DFT results

Q: What does r²SCAN give for S substituting for Si at the coincidence interface of Si-terminated CoSi2(111) with N-terminated wurtzite AlN(000-1) (one solute atom per 1.10 nm², matched at 9:13 surface cells, rotated by 13.9°, AlN strained by 0.7% and 0.7%) (remark: not checked against measurements; an idealized interface, with no sites tried inside the AlN)?
A: The energy change on moving the solute from a substitutional site in bulk CoSi<sub>2</sub> to the most stable segregation site is -0.75 eV.

Q: What does r2SCAN+rVV10 give for an inhibitor layer of pivalic acid (bound by tBuCOOH + NH2* → C5H9O2* + NH3) on amorphous Si3N4 with 4.3 NH2 and 4.3 NH per nm² (1.16 nm² cell) (remark: this method missed its lab check on layers' densities and losses; one patch of a glass that a learned potential made; the slab has a lower form)?
A: The incremental reaction energy per molecule from 0 to 0.9 molecules per nm² is -0.86 eV, the incremental reaction energy per molecule from 0.9 to 1.7 molecules per nm² is -0.75 eV, the incremental reaction energy per molecule from 1.7 to 2.6 molecules per nm² is -0.62 eV, the incremental reaction energy per molecule from 2.6 to 3.4 molecules per nm² is -0.31 eV and the incremental reaction energy per molecule from 3.4 to 4.3 molecules per nm² is 2.37 eV.

Q: What does r2SCAN+rVV10 give for wurtzite AlN co-doped with Ca (8.33% of cation sites) and Hf (8.33% of cation sites) ((0001) film at 0% biaxial strain, one quasi-random Al40Ca4Hf4N48 cell)?
A: The average Bader charge of Al is 2.49 e, the average Bader charge of Ca is 1.43 e, the average Bader charge of Hf is 2.33 e and the average Bader charge of N is -2.39 e.

Q: What does transition-state theory on optB88-vdW//r2SCAN+rVV10 give for the reaction MeSO3H → O3SMe* + H* (by O-H scission; MeSO3H = methanesulfonic acid) on amorphous Al<sub>2</sub>O<sub>3</sub> with 7.2 OH/nm² (1.11 nm² cell, gas at 10 Pa) (remark: r2SCAN+rVV10 missed its lab check on sticking probabilities; no saddle was found; one patch of a glass that a learned potential made; the product can fall back, so it assumes a further step that takes 1 s; the slab has a lower form)?
A: The log10 of the site-normalised net rate (s⁻¹) at 150 °C, parallel reactions not considered is 4.0, the log10 of the site-normalised net rate (s⁻¹) at 250 °C, parallel reactions not considered is 0.6, the log10 of the site-normalised net rate (s⁻¹) at 350 °C, parallel reactions not considered is -1.8 and the log10 of the site-normalised net rate (s⁻¹) at 450 °C, parallel reactions not considered is -3.6.